First-principles data

Fm-3m Ir2P(110) on R3m NiS(02-21); r2SCAN+rVV10; interfacial work of separation 2.38 J m⁻²; shortest film–substrate distance 2.29 angstrom; contact potential difference Φ(film) − Φ(substrate) -0.19 eV
orthorhombic PdP₂O₆(210)/trigonal Ge₂Sb₂Te₅(0001) heterointerface; r2SCAN+rVV10 with HSE06 band edges; valence band step from the substrate to the film -1.79 eV; conduction band step from the substrate to the film 1.83 eV
Bi₂O₃(010)/Hf(0001) interface; r2SCAN+rVV10 with HSE06 band edges (remark: the interface didn't stay intact); E_c − E_F at the interface 0.84 eV
crystalline HfZrN₂ electrode on a-HfSiO₄, interfacial oxygen 2 nm⁻²; r2SCAN with HSE06 band edges (remark: a learned potential made the glass; doubtful); E_F − E_v at the interface 4.763 eV